First-principles data

We ran rev-vdW-DF2 on HCOOH(ads) on Rh(111) precovered with cyclopentadienyl (Cp) groups at 1.3 per nm² (periodic surface cell of 1.57 square nanometres) (remark: this method missed its lab check on clean surfaces; an adsorbed state may be short-lived; the clean surface's cell may differ in width) and found that its ΔE$_{ads}$ relative to the clean surface (positive = weaker adsorption) is 0.06 eV.
We ran optB88-vdW//rev-vdW-DF2 on HCO on (CH$_{3}$)$_{3}$CN-precovered Mo(110) (2.9 (CH$_{3}$)$_{3}$CN/nm²) (periodic surface cell of 1.75 square nanometres) (remark: the same calculation in rev-vdW-DF2 missed its lab check on clean surfaces; the clean surface's cell may differ in width) and found that its ΔE$_{ads}$ relative to the clean surface (positive = weaker adsorption) is 0.34 eV.
When (CH3)2NNH2 adsorbed on the Ir(111) surface with 3.1 preadsorbed acetylacetonate ligands per nm² (1.61 nm² cell, acac: acetylacetonate) is calculated with rev-vdW-DF2 (remark: this method missed its lab check on clean surfaces; the layer has a lower arrangement that the search missed; the search may have missed a lower arrangement of the layer; the clean surface's cell may differ in width; it binds differently on the clean surface), the ΔE$_{ads}$ relative to the clean surface (positive = weaker adsorption) is 1.41 eV.
We ran rev-vdW-DF2 on atomic H adsorbed on Ru(10-15) precovered with 2.4 acac per nm² (1.69 nm² cell, acac: acetylacetonate) (remark: this method missed its lab check on clean surfaces; the clean surface's cell may differ in width) and found that its ΔE$_{ads}$ relative to the clean surface (positive = weaker adsorption) is 0.10 eV.